Relaxed structures from a DFT study of the reaction N-H* + B(OiPr)3 → N-B(OiPr)2* + iPrOH (first ligand exchange) on β-Si3N4(0001) with 6.0 NH2 and 6.0 NH per nm²

They can include metastable forms, forms that only their symmetry keeps from distorting, and reference structures, such as a clean host or a free molecule. Many lattices were held, and may come from another functional. Learned potentials proposed many of the starting structures, and made any amorphous part.

A slab (1 B, 9 C, 66 H, 69 N, 3 O and 45 Si atoms), relaxed in r2SCAN+rVV10 with the first 60 atoms held:
193
Lattice="13.1581 0 0 -6.5791 11.3953 0 0 0 27.5" pbc="T T F"
H 10.907 0.976 6
H 6.859 1.361 6
H 1.971 1.461 6
H 4.328 4.775 6
H 0.28 5.159 6
H 8.55 5.26 6
H -2.251 8.573 6
H 6.859 8.958 6
H 1.971 9.058 6
H 4.546 1.866 6.36
H -0.657 2.727 6.36
H 9.268 3.005 6.359
H -2.033 5.664 6.36
H 5.922 6.525 6.36
H 2.69 6.803 6.359
H 4.546 9.463 6.36
H -0.657 10.323 6.36
H -3.89 10.602 6.359
N 8.772 0 7.197
Si 10.487 0.212 7.197
Si 7.731 1.378 7.197
Si 1.52 2.207 7.197
N -0.203 2.392 7.197
N 4.609 2.426 7.197
N 8.752 2.779 7.197
N 2.193 3.798 7.197
Si 3.908 4.011 7.197
Si 1.152 5.177 7.197
Si 8.099 6.006 7.197
N -1.97 6.225 7.197
N 6.376 6.19 7.197
N 2.173 6.577 7.197
N -4.386 7.597 7.197
Si -2.672 7.809 7.197
Si 7.731 8.975 7.197
Si 1.52 9.804 7.197
N -0.203 9.989 7.197
N 4.609 10.023 7.197
N -4.406 10.375 7.197
N 4.386 0 8.649
N 10.985 1.02 8.649
N 1.97 1.372 8.649
N 6.782 1.406 8.649
Si 5.059 1.591 8.649
Si -1.152 2.42 8.649
Si 9.251 3.586 8.649
N -2.193 3.798 8.649
N 4.406 4.818 8.649
N 0.203 5.205 8.649
N 8.549 5.171 8.649
Si -1.52 5.39 8.649
Si 5.427 6.218 8.649
Si 2.672 7.384 8.649
N 4.386 7.597 8.649
N -2.173 8.617 8.649
N 1.97 8.969 8.649
N 6.782 9.003 8.649
Si 5.059 9.188 8.649
Si -1.152 10.017 8.649
Si -3.908 11.183 8.649
N 8.772 0 10.133
Si 10.493 0.2 10.101
Si 7.738 1.39 10.104
Si 1.506 2.208 10.101
N -0.218 2.391 10.093
N 4.619 2.413 10.096
N 8.76 2.792 10.094
N 2.193 3.799 10.133
Si 3.914 3.998 10.102
Si 1.159 5.19 10.102
Si 8.084 6.006 10.101
N -1.963 6.211 10.094
N 6.36 6.19 10.095
N 2.18 6.591 10.095
N -4.386 7.597 10.133
Si -2.665 7.797 10.101
Si 7.738 8.988 10.101
Si 1.506 9.805 10.102
N -0.219 9.989 10.095
N 4.616 10.009 10.093
N -4.398 10.389 10.095
N 4.388 0.001 11.649
N 10.994 0.999 11.553
N 1.955 1.377 11.554
N 6.798 1.422 11.561
Si 5.079 1.589 11.559
Si -1.163 2.406 11.554
Si 9.246 3.601 11.555
N -2.193 3.797 11.646
N 4.411 4.801 11.556
N 0.215 5.219 11.556
N 8.529 5.173 11.556
Si -1.505 5.384 11.555
Si 5.413 6.207 11.555
Si 2.664 7.403 11.556
N 4.383 7.596 11.646
N -2.167 8.6 11.555
N 1.95 8.975 11.557
N 6.793 9.017 11.554
Si 5.073 9.183 11.553
Si -1.161 10.006 11.557
Si -3.909 11.199 11.555
N -0.149 2.431 12.928
N 4.561 2.455 12.938
N 8.759 2.726 12.94
N -2.021 6.248 12.936
N 6.418 6.221 12.937
N 2.172 6.523 12.937
N -0.157 10.018 12.942
N 4.559 10.043 12.934
N -4.402 10.322 12.936
Si 10.481 0.224 13.018
Si 7.726 1.366 13.028
Si 1.542 2.212 13.015
Si 3.899 4.028 13.019
Si 1.144 5.162 13.017
Si 8.111 6.008 13.015
Si -2.686 7.821 13.013
Si 7.723 8.962 13.014
Si 1.539 9.809 13.022
N 8.775 0.003 13.189
N 2.195 3.802 13.184
N 8.768 7.596 13.179
H 4.145 1.822 13.623
H 9.532 2.664 13.605
H -0.488 3.111 13.61
H -2.444 5.615 13.617
H 2.93 6.479 13.62
H 6.08 6.903 13.618
H 4.127 9.408 13.607
H -3.642 10.269 13.616
H -0.494 10.705 13.619
N 10.953 1.129 14.397
N 6.726 1.308 14.43
N 2.096 1.376 14.425
N 4.34 4.933 14.427
N 0.14 5.091 14.425
N 8.669 5.174 14.425
N -2.248 8.724 14.418
N 6.721 8.897 14.423
N 2.1 8.973 14.42
H 1.782 0.421 14.541
H 11.934 1.348 14.504
H 8.364 4.217 14.545
H -1.268 8.937 14.544
H 6.046 9.642 14.539
H 6.053 2.052 14.561
H 5.322 5.134 14.556
H -0.528 5.841 14.552
H 1.786 8.024 14.569
H 10.508 0.934 15.284
H 7.172 1.048 15.301
H 1.993 1.905 15.281
H 3.914 4.599 15.282
H 0.64 4.893 15.282
H 8.577 5.705 15.282
H -2.669 8.391 15.276
H 7.229 8.721 15.281
H 2.147 9.5 15.283
H 10.749 3.237 15.791
H 3.943 8.244 16.03
H 0.096 9.777 16.168
H -1.174 10.996 16.37
H 4.716 10.534 16.565
H 8.543 2.725 16.819
C 10.582 3.427 16.853
C -0.596 10.224 16.887
H 10.339 4.486 16.973
H 5.4 8.148 17.022
C 4.353 8.46 17.019
H -1.285 9.445 17.226
O 9.861 1.188 17.25
B 8.976 0.159 17.425
C 9.46 2.571 17.404
H -1.649 3.22 17.397
C 4.245 9.933 17.355
O 2.835 10.259 17.388
O 7.65 0.427 17.613
H 3.812 7.87 17.765
C 0.154 10.802 18.067
H 0.739 10.01 18.55
H 5.259 0.877 18.609
H 5.946 10.015 18.675
C 4.881 10.261 18.693
C 9.19 2.866 18.868
H 4.779 11.322 18.927
H 8.892 3.91 18.993
C 5.814 0.06 19.079
H 8.391 2.232 19.256
H 10.098 2.697 19.455
H 4.406 9.672 19.484
H -1.483 10.729 19.469
H 6.384 0.467 19.918

A slab (1 B, 6 C, 58 H, 69 N, 2 O and 45 Si atoms), relaxed in r2SCAN+rVV10 with the first 60 atoms held:
181
Lattice="13.1581 0 0 -6.5791 11.3953 0 0 0 27.5" pbc="T T F"
H 10.907 0.976 6
H 6.859 1.361 6
H 1.971 1.461 6
H 4.328 4.775 6
H 0.28 5.159 6
H 8.55 5.26 6
H -2.251 8.573 6
H 6.859 8.958 6
H 1.971 9.058 6
H 4.546 1.866 6.36
H -0.657 2.727 6.36
H 9.269 3.005 6.359
H -2.033 5.664 6.36
H 5.922 6.525 6.36
H 2.689 6.803 6.359
H 4.546 9.463 6.36
H -0.657 10.323 6.36
H -3.89 10.602 6.359
N 8.772 0 7.197
Si 10.487 0.212 7.197
Si 7.731 1.379 7.197
Si 1.52 2.207 7.197
N -0.203 2.392 7.197
N 4.609 2.426 7.197
N 8.752 2.779 7.197
N 2.193 3.798 7.197
Si 3.908 4.011 7.197
Si 1.152 5.177 7.197
Si 8.099 6.006 7.197
N -1.97 6.225 7.197
N 6.376 6.191 7.197
N 2.173 6.577 7.197
N -4.386 7.597 7.197
Si -2.672 7.809 7.197
Si 7.731 8.975 7.197
Si 1.52 9.804 7.197
N -0.203 9.989 7.197
N 4.609 10.023 7.197
N -4.406 10.375 7.197
N 4.386 0 8.649
N 10.985 1.02 8.649
N 1.97 1.372 8.649
N 6.783 1.406 8.649
Si 5.059 1.591 8.649
Si -1.152 2.42 8.649
Si 9.251 3.586 8.649
N -2.193 3.799 8.649
N 4.406 4.818 8.649
N 0.203 5.205 8.649
N 8.549 5.171 8.649
Si -1.52 5.389 8.649
Si 5.427 6.218 8.649
Si 2.672 7.384 8.649
N 4.386 7.597 8.649
N -2.173 8.617 8.649
N 1.97 8.969 8.649
N 6.782 9.003 8.649
Si 5.059 9.188 8.649
Si -1.152 10.017 8.649
Si -3.908 11.183 8.649
Si 10.491 0.2 10.1
Si 7.74 1.389 10.098
Si 1.505 2.207 10.102
N -0.219 2.394 10.095
N 4.612 2.413 10.092
N 8.762 2.792 10.094
N 2.191 3.799 10.132
Si 3.912 3.997 10.098
Si 1.158 5.189 10.102
Si 8.086 6.007 10.101
N -1.961 6.211 10.095
N 6.361 6.19 10.094
N 2.182 6.59 10.094
N -4.386 7.598 10.131
Si -2.664 7.797 10.102
Si 7.739 8.988 10.101
Si 1.505 9.802 10.105
N -0.219 9.985 10.095
N 4.617 10.009 10.095
N -4.4 10.39 10.094
N 2.193 11.392 10.124
N 6.793 1.423 11.543
N 4.385 -0.001 11.642
N 10.99 1.003 11.551
N 1.95 1.376 11.556
Si 5.077 1.585 11.551
Si -1.164 2.407 11.557
Si 9.244 3.602 11.557
N 10.964 3.798 11.65
N 4.41 4.8 11.553
N 0.216 5.225 11.559
N 8.532 5.177 11.555
Si -1.506 5.385 11.558
Si 5.418 6.205 11.554
Si 2.67 7.399 11.553
N 4.388 7.597 11.65
N -2.169 8.599 11.557
N 1.945 8.966 11.567
N 6.795 9.017 11.556
Si 5.076 9.185 11.555
Si -1.164 10.005 11.556
Si -3.912 11.199 11.555
N -0.162 2.413 12.941
N 4.569 2.448 12.933
N 8.737 2.737 12.939
N 6.421 6.218 12.939
N -2.019 6.25 12.94
N 2.202 6.511 12.944
N -0.165 10.021 12.94
N 4.561 10.056 12.934
N -4.403 10.322 12.938
Si 10.466 0.233 13.012
Si 7.713 1.369 13.011
Si 1.533 2.205 13.02
Si 3.899 4.011 13.008
Si 1.146 5.157 13.02
Si 8.117 6.006 13.02
Si -2.681 7.824 13.021
Si 7.726 8.961 13.017
Si 1.529 9.827 13.02
N 8.765 0.01 13.129
N 2.193 3.795 13.179
N 8.771 7.597 13.184
H 4.177 1.814 13.629
H 9.489 2.683 13.627
H -0.51 3.077 13.634
H -2.438 5.616 13.622
H 3.008 6.374 13.561
H 6.083 6.902 13.618
H 4.193 9.426 13.642
H -3.641 10.271 13.617
H -0.504 10.713 13.612
H 1.968 7.958 14.282
N 10.87 1.118 14.435
N 6.732 1.255 14.416
N 2.099 1.376 14.428
N 4.335 4.922 14.413
N 0.147 5.1 14.427
N 8.674 5.178 14.43
N -2.241 8.727 14.427
N 6.719 8.901 14.426
N 2.005 8.963 14.449
H 5.317 5.13 14.538
H 1.795 0.419 14.552
H 11.844 1.302 14.631
H 8.37 4.224 14.568
H -0.52 5.85 14.554
H -1.26 8.943 14.555
H 6.089 9.681 14.564
H 6.102 2 14.671
H 7.19 0.807 15.2
H 10.364 0.794 15.251
H 2.014 1.905 15.286
H 3.919 4.571 15.267
H 0.642 4.896 15.286
H 8.619 5.716 15.284
H -2.665 8.402 15.286
H 7.225 8.689 15.277
H 2.406 6.766 15.76
B 1.999 9.37 15.81
H 4.626 7.79 16.065
O 1.822 10.703 16.139
C 2.666 7.177 16.746
H 4.609 6.224 16.883
C 4.177 7.228 16.889
O 2.155 8.505 16.87
H 8.183 1.8 16.963
H 6.15 0.18 17.25
H 9.798 1.206 17.383
C 1.662 11.103 17.512
C 8.737 1.135 17.635
H 0.915 6.34 17.689
H 2.352 5.297 17.763
C 2 6.332 17.815
H 4.436 7.714 17.835
H -0.114 9.916 17.798
C 0.201 10.958 17.899
H 2.27 10.447 18.143
H 8.608 1.496 18.659
H 2.234 6.726 18.808
H 0.04 11.267 18.935

A slab (1 B, 6 C, 58 H, 69 N, 2 O and 45 Si atoms), relaxed in r2SCAN+rVV10 with the first 60 atoms held:
181
Lattice="13.1581 0 0 -6.5791 11.3953 0 0 0 27.5" pbc="T T F"
H 10.907 0.976 6
H 6.859 1.361 6
H 1.971 1.461 6
H 4.328 4.775 6
H 0.28 5.159 6
H 8.55 5.26 6
H -2.251 8.573 6
H 6.859 8.958 6
H 1.971 9.058 6
H 4.546 1.866 6.36
H -0.657 2.727 6.36
H 9.269 3.005 6.359
H -2.033 5.664 6.36
H 5.922 6.525 6.36
H 2.689 6.803 6.359
H 4.546 9.463 6.36
H -0.657 10.323 6.36
H -3.89 10.602 6.359
N 8.772 0 7.197
Si 10.487 0.212 7.197
Si 7.731 1.379 7.197
Si 1.52 2.207 7.197
N -0.203 2.392 7.197
N 4.609 2.426 7.197
N 8.752 2.779 7.197
N 2.193 3.798 7.197
Si 3.908 4.011 7.197
Si 1.152 5.177 7.197
Si 8.099 6.006 7.197
N -1.97 6.225 7.197
N 6.376 6.191 7.197
N 2.173 6.577 7.197
N -4.386 7.597 7.197
Si -2.672 7.809 7.197
Si 7.731 8.975 7.197
Si 1.52 9.804 7.197
N -0.203 9.989 7.197
N 4.609 10.023 7.197
N -4.406 10.375 7.197
N 4.386 0 8.649
N 10.985 1.02 8.649
N 1.97 1.372 8.649
N 6.783 1.406 8.649
Si 5.059 1.591 8.649
Si -1.152 2.42 8.649
Si 9.251 3.586 8.649
N -2.193 3.799 8.649
N 4.406 4.818 8.649
N 0.203 5.205 8.649
N 8.549 5.171 8.649
Si -1.52 5.389 8.649
Si 5.427 6.218 8.649
Si 2.672 7.384 8.649
N 4.386 7.597 8.649
N -2.173 8.617 8.649
N 1.97 8.969 8.649
N 6.782 9.003 8.649
Si 5.059 9.188 8.649
Si -1.152 10.017 8.649
Si -3.908 11.183 8.649
Si 10.492 0.2 10.103
Si 7.739 1.39 10.103
Si 1.504 2.207 10.102
N -0.221 2.391 10.096
N 4.615 2.412 10.092
N 8.762 2.791 10.091
N 2.192 3.798 10.133
Si 3.914 3.996 10.099
Si 1.159 5.189 10.102
Si 8.087 6.007 10.101
N -1.96 6.212 10.095
N 6.362 6.19 10.093
N 2.184 6.589 10.091
N -4.386 7.599 10.131
Si -2.665 7.796 10.101
Si 7.738 8.988 10.101
Si 1.505 9.802 10.106
N -0.22 9.987 10.094
N 4.616 10.009 10.096
N -4.402 10.391 10.093
N 2.192 11.391 10.13
Si 2.674 7.398 11.548
Si -1.173 10.01 11.548
N 4.379 0.003 11.636
N 10.988 0.998 11.559
N 1.945 1.376 11.557
N 6.796 1.427 11.552
Si 5.08 1.585 11.552
Si -1.167 2.404 11.56
Si 9.249 3.603 11.55
N -2.189 3.8 11.645
N 4.417 4.796 11.555
N 0.22 5.229 11.56
N 8.536 5.178 11.552
Si -1.502 5.387 11.557
Si 5.421 6.204 11.554
N 4.391 7.597 11.645
N -2.171 8.6 11.555
N 1.937 8.962 11.57
N 6.796 9.019 11.557
Si 5.076 9.186 11.556
Si -3.916 11.2 11.553
N -0.162 2.418 12.943
N 4.556 2.437 12.935
N 8.751 2.731 12.923
N 6.425 6.221 12.937
N -2.015 6.251 12.939
N 2.229 6.494 12.934
N -0.18 10.037 12.931
N 4.549 10.049 12.936
N -4.401 10.322 12.937
Si 10.456 0.228 13.023
Si 7.719 1.376 13.029
Si 1.531 2.206 13.021
Si 3.901 4.008 13.009
Si 1.151 5.158 13.019
Si 8.121 6.004 13.019
Si -2.678 7.825 13.021
Si 7.729 8.96 13.017
Si 1.507 9.816 13.026
N 8.755 -0.001 13.163
N 2.195 3.793 13.183
N -4.384 7.596 13.185
H 3.046 6.336 13.533
H 4.119 1.804 13.606
H 9.485 2.708 13.631
H -0.508 3.088 13.631
H -2.433 5.616 13.622
H 6.088 6.903 13.617
H 4.191 9.419 13.649
H -3.64 10.273 13.616
H -0.548 10.676 13.631
H 2.103 7.924 14.194
N 10.888 1.118 14.434
N 2.1 1.373 14.427
N 4.349 4.918 14.414
N 0.153 5.111 14.426
N 8.675 5.168 14.425
N -2.242 8.725 14.432
N 1.941 8.904 14.433
N 6.721 8.903 14.423
H 1.79 0.418 14.55
N 6.813 1.384 14.47
H 5.336 5.113 14.525
H -0.511 5.865 14.547
H 11.863 1.316 14.61
H 6.001 1.961 14.604
H 8.352 4.22 14.569
H -1.264 8.937 14.585
H 6.089 9.681 14.561
H 6.934 0.632 15.133
H 10.386 0.86 15.274
H 2.008 1.904 15.285
H 3.947 4.56 15.272
H 0.652 4.92 15.285
H 8.632 5.708 15.279
H -2.678 8.39 15.282
H 7.213 8.676 15.278
H 2.484 6.679 15.714
B 1.506 9.126 15.766
H 4.329 8.327 15.91
O 0.708 10.222 16.043
H 4.802 6.785 16.624
C 2.675 7.168 16.679
C 4.118 7.633 16.727
H 5.485 0.676 16.818
O 1.797 8.29 16.821
H -1.762 10.434 16.878
H 7.962 1.035 17.363
C 0.333 10.547 17.396
C -1.069 11.125 17.365
H 2.97 5.302 17.724
H 1.292 5.89 17.737
H 4.317 8.134 17.68
C 2.34 6.194 17.792
C 7.934 0.12 17.964
H 0.337 9.625 17.985
H 2.35 11.063 17.961
H -1.419 11.312 18.384
H 2.509 6.662 18.766
H 7.682 0.389 18.994

A slab (1 B, 6 C, 58 H, 69 N, 2 O and 45 Si atoms), relaxed in r2SCAN+rVV10 with the first 60 atoms held:
181
Lattice="13.1581 0 0 -6.5791 11.3953 0 0 0 27.5" pbc="T T F"
H 10.907 0.976 6
H 6.859 1.361 6
H 1.971 1.461 6
H 4.328 4.775 6
H 0.28 5.159 6
H 8.55 5.26 6
H -2.251 8.573 6
H 6.859 8.958 6
H 1.971 9.058 6
H 4.546 1.866 6.36
H -0.657 2.727 6.36
H 9.269 3.005 6.359
H -2.033 5.664 6.36
H 5.922 6.525 6.36
H 2.689 6.803 6.359
H 4.546 9.463 6.36
H -0.657 10.323 6.36
H -3.89 10.602 6.359
N 8.772 0 7.197
Si 10.487 0.212 7.197
Si 7.731 1.379 7.197
Si 1.52 2.207 7.197
N -0.203 2.392 7.197
N 4.609 2.426 7.197
N 8.752 2.779 7.197
N 2.193 3.798 7.197
Si 3.908 4.011 7.197
Si 1.152 5.177 7.197
Si 8.099 6.006 7.197
N -1.97 6.225 7.197
N 6.376 6.191 7.197
N 2.173 6.577 7.197
N -4.386 7.597 7.197
Si -2.672 7.809 7.197
Si 7.731 8.975 7.197
Si 1.52 9.804 7.197
N -0.203 9.989 7.197
N 4.609 10.023 7.197
N -4.406 10.375 7.197
N 4.386 0 8.649
N 10.985 1.02 8.649
N 1.97 1.372 8.649
N 6.783 1.406 8.649
Si 5.059 1.591 8.649
Si -1.152 2.42 8.649
Si 9.251 3.586 8.649
N -2.193 3.799 8.649
N 4.406 4.818 8.649
N 0.203 5.205 8.649
N 8.549 5.171 8.649
Si -1.52 5.389 8.649
Si 5.427 6.218 8.649
Si 2.672 7.384 8.649
N 4.386 7.597 8.649
N -2.173 8.617 8.649
N 1.97 8.969 8.649
N 6.782 9.003 8.649
Si 5.059 9.188 8.649
Si -1.152 10.017 8.649
Si -3.908 11.183 8.649
Si 10.491 0.201 10.103
Si 7.738 1.39 10.103
Si 1.503 2.207 10.102
N -0.221 2.391 10.097
N 4.615 2.412 10.093
N 8.762 2.791 10.091
N 2.192 3.798 10.133
Si 3.914 3.996 10.099
Si 1.159 5.189 10.101
Si 8.087 6.008 10.1
N -1.96 6.213 10.095
N 6.362 6.19 10.093
N 2.184 6.589 10.091
N -4.387 7.599 10.13
Si -2.666 7.797 10.101
Si 7.737 8.988 10.101
Si 1.505 9.802 10.106
N -0.22 9.987 10.094
N 4.616 10.009 10.096
N -4.403 10.391 10.093
N 2.192 11.391 10.13
Si 2.674 7.398 11.547
Si -1.174 10.01 11.548
N 4.378 0.002 11.637
N 10.988 0.998 11.559
N 1.944 1.376 11.558
N 6.795 1.427 11.553
Si 5.08 1.584 11.552
Si -1.167 2.404 11.56
Si 9.25 3.603 11.55
N -2.189 3.8 11.645
N 4.417 4.795 11.554
N 0.22 5.229 11.559
N 8.537 5.179 11.552
Si -1.502 5.387 11.557
Si 5.422 6.203 11.554
N 4.391 7.596 11.646
N -2.172 8.601 11.555
N 1.938 8.963 11.57
N 6.795 9.018 11.557
Si 5.076 9.185 11.556
Si -3.918 11.2 11.554
N -0.162 2.417 12.944
N 4.554 2.436 12.936
N 8.751 2.732 12.922
N 6.425 6.218 12.936
N -2.014 6.253 12.939
N 2.228 6.495 12.934
N -0.18 10.036 12.93
N 4.55 10.05 12.936
N -4.404 10.323 12.939
Si 10.457 0.229 13.024
Si 7.72 1.377 13.03
Si 1.531 2.206 13.021
Si 3.9 4.008 13.008
Si 1.151 5.158 13.018
Si 8.121 6.003 13.019
Si -2.678 7.825 13.021
Si 7.727 8.959 13.018
Si 1.508 9.817 13.025
N 8.756 0 13.162
N 2.195 3.794 13.182
N -4.384 7.596 13.185
H 3.045 6.336 13.532
H 4.107 1.803 13.602
H 9.481 2.715 13.634
H -0.51 3.085 13.633
H -2.427 5.618 13.623
H 6.087 6.898 13.618
H -3.643 10.274 13.618
H -0.553 10.666 13.635
H 4.196 9.42 13.652
H 2.096 7.924 14.189
N 10.887 1.117 14.436
N 2.103 1.378 14.428
N 4.348 4.917 14.413
N 0.154 5.111 14.426
N 8.676 5.169 14.426
N -2.242 8.726 14.432
N 1.938 8.903 14.432
N 6.719 8.897 14.424
N 6.824 1.397 14.478
H 5.336 5.107 14.527
H 1.791 0.425 14.562
H 11.86 1.313 14.618
H 5.989 1.95 14.584
H 8.344 4.226 14.579
H -0.505 5.868 14.554
H -1.263 8.93 14.588
H 6.089 9.675 14.569
H 6.916 0.622 15.119
H 10.381 0.858 15.273
H 2.027 1.916 15.282
H 3.943 4.558 15.269
H 0.652 4.909 15.283
H 8.645 5.715 15.277
H -2.681 8.393 15.281
H 7.212 8.664 15.277
H 2.446 6.676 15.685
B 1.491 9.12 15.762
H 4.322 8.263 15.992
O 0.705 10.224 16.04
H 4.728 6.697 16.695
C 2.611 7.131 16.67
H 5.544 0.737 16.842
C 4.062 7.559 16.786
O 1.757 8.272 16.812
H -1.754 10.514 16.852
H 8.034 0.994 17.372
C 0.336 10.549 17.395
C -1.047 11.172 17.364
H 1.148 5.874 17.638
H 2.801 5.22 17.661
C 2.205 6.134 17.738
H 4.233 8.037 17.756
C 7.965 0.083 17.975
H 0.306 9.621 17.975
H 2.363 10.987 17.983
H -1.402 11.344 18.383
H 2.358 6.561 18.734
H 7.713 0.363 19.002

A slab (1 B, 6 C, 58 H, 69 N, 2 O and 45 Si atoms), relaxed in r2SCAN+rVV10 with the first 60 atoms held:
181
Lattice="13.1581 0 0 -6.5791 11.3953 0 0 0 27.5" pbc="T T F"
H 10.907 0.976 6
H 6.859 1.361 6
H 1.971 1.461 6
H 4.328 4.775 6
H 0.28 5.159 6
H 8.55 5.26 6
H -2.251 8.573 6
H 6.859 8.958 6
H 1.971 9.058 6
H 4.546 1.866 6.36
H -0.657 2.727 6.36
H 9.268 3.005 6.359
H -2.033 5.664 6.36
H 5.922 6.525 6.36
H 2.69 6.803 6.359
H 4.546 9.463 6.36
H -0.657 10.323 6.36
H -3.89 10.602 6.359
N 8.772 0 7.197
Si 10.487 0.212 7.197
Si 7.731 1.378 7.197
Si 1.52 2.207 7.197
N -0.203 2.392 7.197
N 4.609 2.426 7.197
N 8.752 2.779 7.197
N 2.193 3.798 7.197
Si 3.908 4.011 7.197
Si 1.152 5.177 7.197
Si 8.099 6.006 7.197
N -1.97 6.225 7.197
N 6.376 6.19 7.197
N 2.173 6.577 7.197
N -4.386 7.597 7.197
Si -2.672 7.809 7.197
Si 7.731 8.975 7.197
Si 1.52 9.804 7.197
N -0.203 9.989 7.197
N 4.609 10.023 7.197
N -4.406 10.375 7.197
N 4.386 0 8.649
N 10.985 1.02 8.649
N 1.97 1.372 8.649
N 6.782 1.406 8.649
Si 5.059 1.591 8.649
Si -1.152 2.42 8.649
Si 9.251 3.586 8.649
N -2.193 3.798 8.649
N 4.406 4.818 8.649
N 0.203 5.205 8.649
N 8.549 5.171 8.649
Si -1.52 5.39 8.649
Si 5.427 6.218 8.649
Si 2.672 7.384 8.649
N 4.386 7.597 8.649
N -2.173 8.617 8.649
N 1.97 8.969 8.649
N 6.782 9.003 8.649
Si 5.059 9.188 8.649
Si -1.152 10.017 8.649
Si -3.908 11.183 8.649
Si 10.491 0.2 10.1
Si 7.74 1.389 10.099
Si 1.505 2.208 10.102
N -0.219 2.394 10.096
N 4.613 2.412 10.093
N 8.761 2.792 10.094
N 2.192 3.799 10.132
Si 3.912 3.997 10.099
Si 1.158 5.189 10.102
Si 8.086 6.007 10.102
N -1.962 6.211 10.096
N 6.361 6.19 10.094
N 2.182 6.59 10.094
N -4.386 7.598 10.131
Si -2.665 7.797 10.102
Si 7.739 8.988 10.101
Si 1.505 9.802 10.105
N -0.219 9.986 10.095
N 4.617 10.009 10.095
N -4.401 10.39 10.094
N 2.193 11.392 10.123
N 6.793 1.423 11.545
N 4.384 -0.001 11.643
N 10.99 1.003 11.551
N 1.95 1.376 11.557
Si 5.078 1.584 11.552
Si -1.164 2.407 11.558
Si 9.243 3.602 11.558
N 4.411 4.8 11.553
N 0.216 5.225 11.559
N 8.532 5.177 11.556
Si -1.506 5.386 11.559
Si 5.418 6.204 11.555
Si 2.67 7.4 11.553
N 4.388 7.597 11.649
N -2.169 8.599 11.557
N 1.945 8.967 11.567
N 6.795 9.016 11.556
Si 5.076 9.185 11.554
Si -1.165 10.005 11.555
Si -3.912 11.2 11.556
N 10.964 3.798 11.65
N -0.162 2.412 12.942
N 4.57 2.447 12.935
N 8.736 2.737 12.941
N 6.421 6.219 12.939
N -2.018 6.251 12.94
N 2.203 6.51 12.942
N -0.166 10.021 12.94
N 4.562 10.055 12.933
N -4.404 10.324 12.939
Si 10.467 0.232 13.012
Si 7.714 1.369 13.014
Si 1.533 2.205 13.021
Si 3.9 4.01 13.008
Si 1.146 5.157 13.019
Si 8.117 6.007 13.02
Si -2.681 7.825 13.021
Si 7.726 8.961 13.017
Si 1.528 9.828 13.021
N 8.766 0.01 13.131
N 2.194 3.795 13.179
N -4.387 7.598 13.184
H 4.174 1.813 13.629
H 9.488 2.686 13.63
H -0.511 3.074 13.636
H -2.434 5.617 13.624
H 3.012 6.371 13.555
H 6.082 6.901 13.619
H 4.196 9.424 13.643
H -3.642 10.272 13.617
H -0.505 10.711 13.613
H 1.967 7.958 14.277
N 10.873 1.114 14.437
N 6.735 1.252 14.421
N 2.099 1.377 14.429
N 4.337 4.92 14.415
N 0.15 5.102 14.429
N 8.674 5.179 14.43
N -2.241 8.727 14.428
N 6.721 8.901 14.428
N 2.005 8.963 14.447
H 5.32 5.124 14.542
H 1.792 0.422 14.558
H 11.846 1.293 14.638
H 8.366 4.226 14.569
H -0.513 5.854 14.56
H -1.261 8.941 14.559
H 6.093 9.682 14.569
H 6.1 1.992 14.674
H 7.193 0.805 15.207
H 10.362 0.789 15.25
H 2.023 1.91 15.286
H 3.919 4.569 15.267
H 0.648 4.894 15.285
H 8.614 5.719 15.284
H -2.668 8.403 15.285
H 7.232 8.691 15.277
H 2.557 6.8 15.69
B 2.048 9.365 15.809
H 4.766 7.738 16.197
O 1.859 10.693 16.155
C 2.747 7.16 16.709
O 2.268 8.498 16.856
H 8.121 1.772 17.04
H 4.646 6.144 16.953
C 4.244 7.16 16.966
H 9.791 1.265 17.338
H 6.212 0.047 17.411
H 0.91 6.336 17.483
C 1.754 11.071 17.54
H 2.307 5.245 17.605
C 8.755 1.128 17.657
C 1.983 6.287 17.685
H 4.448 7.604 17.945
H 0.059 9.79 17.904
C 0.328 10.843 18.009
H 2.432 10.442 18.127
H 8.675 1.462 18.695
H 2.155 6.624 18.711
H 0.214 11.125 19.059
